First-principles data

r²SCAN gives tetragonal P42/nmc ZrO2 with Si and Ti substituting 6.25% and 6.25% of the cations, respectively (σ = 0, single SQS configuration, Zr28Si2Ti2O64) (remark: not checked against measurements; the tetragonal cell is distorted, and is tetragonal only on average) a shortest pseudocubic lattice parameter of 5.043 angstrom, an intermediate pseudocubic lattice parameter of 5.064 angstrom and a longest pseudocubic lattice parameter of 5.266 angstrom.

r2SCAN+rVV10 gives magnesium-doped tetragonal HfO2 (space group P42/nmc) with Mg on 3.12% of its cation sites and compensating vacancies on 1.56% of its O sites (-3% biaxial strain relative to the polar phase's (111) plane, lowest-energy orientation for this phase, one Hf31MgO63 SQS cell) (remark: not checked against measurements; the tetragonal cell is distorted, and is tetragonal only on average) a shortest pseudocubic lattice parameter of 5.101 angstrom, an intermediate pseudocubic lattice parameter of 5.107 angstrom and a longest pseudocubic lattice parameter of 5.231 angstrom.